DFT results

## GaMe3 adsorbed on β-Si3N4(0001) with 6.0 Si-H and 6.0 NH per nm², coverage 0.67 per nm², intact
r²SCAN+rVV10 results
energy cost of deforming the surface to its adsorbed geometry: 0.12 eV
adsorbate strain energy (distortion/interaction analysis): 0.23 eV
adsorbate-surface interaction energy E_int at the adsorbed geometry: -1.09 eV
nonlocal dispersion contribution to the adsorption energy: -0.35 eV

## MoCl5 adsorbed on chlorinated m-HfO2(-111) (2.3 nm⁻² terminal Cl, 6.9 nm⁻² bridging Cl), molecular adsorption, coverage 0.76 nm⁻²
r²SCAN+rVV10 results
energy cost of deforming the surface to its adsorbed geometry: 0.07 eV
adsorbate strain energy (distortion/interaction analysis): 0.35 eV
adsorbate-surface interaction energy E_int at the adsorbed geometry: -1.00 eV
nonlocal dispersion contribution to the adsorption energy: -0.45 eV
zero-point energy change upon adsorption (ΔZPE): 0.02 eV
maximum harmonic frequency of the adsorbate: 420 cm⁻¹

## iPrOH adsorbed on GaN(0001), with NH2 on three in four of the top Ga atoms and NH3 on the rest, molecular adsorption, coverage 0.95 nm⁻²
r²SCAN+rVV10 results
remark: the slab has an unscreened polarization field
energy cost of deforming the surface to its adsorbed geometry: 0.10 eV
adsorbate strain energy (distortion/interaction analysis): 0.03 eV
adsorbate-surface interaction energy E_int at the adsorbed geometry: -0.65 eV
nonlocal dispersion contribution to the adsorption energy: -0.23 eV

## OH adsorbed on chlorinated α-Al2O3(0001), with 5.1 terminal Cl and 5.1 bridging OH per nm², molecular adsorption, coverage 0.73 nm⁻²
r²SCAN+rVV10 results
energy cost of deforming the surface to its adsorbed geometry: 1.71 eV
adsorbate strain energy (distortion/interaction analysis): 0.00 eV
adsorbate-surface interaction energy E_int at the adsorbed geometry: -3.07 eV
nonlocal dispersion contribution to the adsorption energy: -0.13 eV
zero-point energy change upon adsorption (ΔZPE): 0.13 eV
maximum harmonic frequency of the adsorbate: 3803 cm⁻¹

## aniline adsorbed on graphite(0001), coverage 0.77 per nm², intact
r²SCAN+rVV10 results
energy cost of deforming the surface to its adsorbed geometry: 0.01 eV
adsorbate strain energy (distortion/interaction analysis): 0.00 eV
adsorbate-surface interaction energy E_int at the adsorbed geometry: -0.62 eV
nonlocal dispersion contribution to the adsorption energy: -0.42 eV

## SiH2Cl2 adsorbed on AlN(0001), with three F for every four top Al atoms, coverage 1.00 per nm², intact
r²SCAN+rVV10 results
remark: the slab has an unscreened polarization field; at best metastable, as a reacted form is lower in r2SCAN+rVV10; a bond of the surface opens
energy cost of deforming the surface to its adsorbed geometry: 1.04 eV
adsorbate strain energy (distortion/interaction analysis): 0.10 eV
adsorbate-surface interaction energy E_int at the adsorbed geometry: -2.73 eV
nonlocal dispersion contribution to the adsorption energy: -0.34 eV
zero-point energy change upon adsorption (ΔZPE): 0.04 eV
maximum harmonic frequency of the adsorbate: 2353 cm⁻¹

## H2O2 adsorbed on hydroxylated β-Ga2O3(010), with 5.8 terminal OH and 5.8 bridging OH per nm², coverage 0.73 per nm², intact
r²SCAN+rVV10 results
energy cost of deforming the surface to its adsorbed geometry: 0.25 eV
adsorbate strain energy (distortion/interaction analysis): 0.04 eV
adsorbate-surface interaction energy E_int at the adsorbed geometry: -1.52 eV
nonlocal dispersion contribution to the adsorption energy: -0.23 eV
zero-point energy change upon adsorption (ΔZPE): 0.09 eV
maximum harmonic frequency of the adsorbate: 3382 cm⁻¹

## SiH2Cl2 adsorbed on bare GaSb(110), coverage 0.63 per nm², intact
r²SCAN+rVV10 results
remark: at best metastable, as a reacted form is lower in r2SCAN+rVV10
energy cost of deforming the surface to its adsorbed geometry: 0.02 eV
adsorbate strain energy (distortion/interaction analysis): 0.01 eV
adsorbate-surface interaction energy E_int at the adsorbed geometry: -0.49 eV
nonlocal dispersion contribution to the adsorption energy: -0.26 eV
zero-point energy change upon adsorption (ΔZPE): 0.01 eV
maximum harmonic frequency of the adsorbate: 2296 cm⁻¹

## NO on chlorinated r-TiO2(110) with terminal and bridging Cl densities of 2.6 and 2.6 nm⁻², molecular adsorption, coverage 0.87 nm⁻²
r²SCAN+rVV10 results
energy cost of deforming the surface to its adsorbed geometry: 0.06 eV
adsorbate strain energy (distortion/interaction analysis): 0.00 eV
adsorbate-surface interaction energy E_int at the adsorbed geometry: -0.62 eV
nonlocal dispersion contribution to the adsorption energy: -0.19 eV
zero-point energy change upon adsorption (ΔZPE): 0.05 eV
maximum harmonic frequency of the adsorbate: 1933 cm⁻¹

## iPrOH adsorbed on α-cristobalite SiO2(101) with 4.9 F per nm², molecular adsorption, coverage 0.61 nm⁻²
r²SCAN+rVV10 results
energy cost of deforming the surface to its adsorbed geometry: 0.07 eV
adsorbate strain energy (distortion/interaction analysis): 0.01 eV
adsorbate-surface interaction energy E_int at the adsorbed geometry: -0.62 eV
nonlocal dispersion contribution to the adsorption energy: -0.23 eV

## Al(NMe2)3 adsorbed on bare monoclinic ZrO2(-111), molecular adsorption, coverage 0.75 nm⁻²
r²SCAN+rVV10 results
energy cost of deforming the surface to its adsorbed geometry: 0.94 eV
adsorbate strain energy (distortion/interaction analysis): 2.05 eV
adsorbate-surface interaction energy E_int at the adsorbed geometry: -7.00 eV
nonlocal dispersion contribution to the adsorption energy: -0.81 eV

## Si2Cl6/Si0.5Ge0.5(100)-p(2×2), bare surface, buckled dimers, molecular adsorption, coverage 0.82 nm⁻²
r²SCAN+rVV10 results
remark: one random arrangement of the alloy; at best metastable, as a reacted form is lower in r2SCAN+rVV10
energy cost of deforming the surface to its adsorbed geometry: 0.45 eV
adsorbate strain energy (distortion/interaction analysis): 3.12 eV
adsorbate-surface interaction energy E_int at the adsorbed geometry: -4.30 eV
nonlocal dispersion contribution to the adsorption energy: -0.59 eV

## Si2H6 on the clean bixbyite Y2O3(111) surface, molecular adsorption, coverage 0.52 nm⁻²
r²SCAN+rVV10 results
remark: at best metastable, as a reacted form is lower in r2SCAN+rVV10
energy cost of deforming the surface to its adsorbed geometry: 0.73 eV
adsorbate strain energy (distortion/interaction analysis): 2.38 eV
adsorbate-surface interaction energy E_int at the adsorbed geometry: -4.54 eV
nonlocal dispersion contribution to the adsorption energy: -0.34 eV

## AlEt3 adsorbed on a free monolayer of WS2, molecular adsorption, coverage 0.72 nm⁻²
r²SCAN+rVV10 results
energy cost of deforming the surface to its adsorbed geometry: 0.00 eV
adsorbate strain energy (distortion/interaction analysis): 0.06 eV
adsorbate-surface interaction energy E_int at the adsorbed geometry: -0.80 eV
nonlocal dispersion contribution to the adsorption energy: -0.52 eV

## dimethylamine adsorbed on an adsorbate-free Ni(100) surface, molecular adsorption, coverage 1.04 nm⁻²
r²SCAN+rVV10 results
energy cost of deforming the surface to its adsorbed geometry: 0.12 eV
adsorbate strain energy (distortion/interaction analysis): 0.03 eV
adsorbate-surface interaction energy E_int at the adsorbed geometry: -1.70 eV
nonlocal dispersion contribution to the adsorption energy: -0.34 eV

## OH adsorbed on fluorinated bixbyite In2O3(111) with 10.1 F per nm², molecular adsorption, coverage 0.56 nm⁻²
r²SCAN+rVV10 results
remark: one of several forms of this termination; a bond of the surface opens
energy cost of deforming the surface to its adsorbed geometry: 0.44 eV
adsorbate strain energy (distortion/interaction analysis): 0.06 eV
adsorbate-surface interaction energy E_int at the adsorbed geometry: -1.72 eV
nonlocal dispersion contribution to the adsorption energy: -0.14 eV
zero-point energy change upon adsorption (ΔZPE): 0.09 eV
maximum harmonic frequency of the adsorbate: 2738 cm⁻¹